According to RPBE//rev-vdW-DF2, CH4* → CH3* + H* on Al/Cu-terminated η2-CuAl(001) (axes b < c < a) has an energy barrier for the surface reaction from the adsorbed initial state of 1.62 eV and a transition-state level on the energy profile, with the gas-phase reactant as zero of 1.67 eV. According to r²SCAN on HSE06 geometries, Zn on a lattice site in C in Fd-3m (charge 0, spin 1, about C2v symmetry, nucleus: Zn with 4 C at 1.78 to 1.84 Å, part of the defect, 1.84 Å from the atom with the most spin) (remark: the isotropic part lacks core polarization) has a ⁶⁷Zn isotropic hyperfine interaction A_iso of -38.5 MHz and a ⁶⁷Zn dipolar hyperfine coupling T (A∥ = a_iso + 2T) of -11.1 MHz. According to DD-r²SCAN, Os on the Ti site in rutile TiO2 in P42/mnm (spin-polarized, total moment 2 μB at charge state +2 and 3 μB at charge state +1) (remark: depends on the cell's size; such barriers missed their lab check, and real ones can be far lower) has a ΔEb for electron capture, q = +2 (classical, from potential energy curves along the configuration coordinate) of 0.54 eV and an activation barrier for capture of an electron at charge +2, Marcus model of 0.60 eV. At the one-shot HSE06 on r²SCAN+rVV10 orbitals and geometries level, a free-standing (111) film of 6 cation layers cut from polar orthorhombic (Pca21) Hf0.5Zr0.5O2 (polar axis c, Hf and Zr in alternate planes, with 1 × (OH⁻ added on the positive face and H⁺ added on the negative face), doped with 1 La for Hf and 1 interstitial H per 45 Å² cell, dopants in the outermost cation layer at the polarization's positive face) (remark: not checked against measurements) shows a dopant formation energy with H2O and hexagonal La2O3 as sources and monoclinic HfO2 as sink of -2.179 eV per La. At the rev-vdW-DF2 level, a single H_Rh defect on a site 4.5 Å under the stepped (211) surface of Rh (H off-centre in the vacancy, vacancy formation energy included) (remark: this method missed its lab check on pure metals) shows a replacement energy of Rh by H, with ½ H2(g) as the H source and solid Rh as the Rh reservoir of 1.84 eV. According to rev-vdW-DF2, CH3CHCHC* → CH2CHCHC* + H* on Al/Ru-terminated RuAl(110) (remark: not checked against measurements) has a reaction energy E_rxn, non-interacting separate adsorbates of -0.11 eV. According to harmonic transition-state theory on RPBE//rev-vdW-DF2, the surface reaction SiH3Cl* → SiH3* + Cl* over NiSi(111) (Ni/Si termination) at an iPr-dad coverage of 0.6 per nm² (1.54 nm² cell, iPr-dad: 1,4-diisopropyl-1,4-diazabutadiene) (remark: the saddle is mainly another motion than the bond's breaking; further bonds break past the saddle) has a log10 of the reverse rate constant in s⁻¹ at 300 °C, per site at unit coverages of -1.2 and a decadic logarithm of the reactive sticking coefficient at 300 °C in the absence of blocking by the layer of -6.8. According to binary-encounter-Bethe (BEB) theory on G0W0 levels//ωB97X-D3(BJ), gaseous Ir(NMe2)2 (name: bis(dimethylamido)iridium) (remark: not checked against measurements) has a rate coefficient for ionization by electron impact (Maxwell–Boltzmann distribution, k_BT_e = 2 eV) of 1.7e-15 m³/s, a rate coefficient for ionization by electron impact (Maxwell–Boltzmann distribution, k_BT_e = 3 eV) of 9.7e-15 m³/s, a rate coefficient for ionization by electron impact (Maxwell–Boltzmann distribution, k_BT_e = 5 eV) of 4.8e-14 m³/s and a rate coefficient for ionization by electron impact (Maxwell–Boltzmann distribution, k_BT_e = 10 eV) of 2.1e-13 m³/s.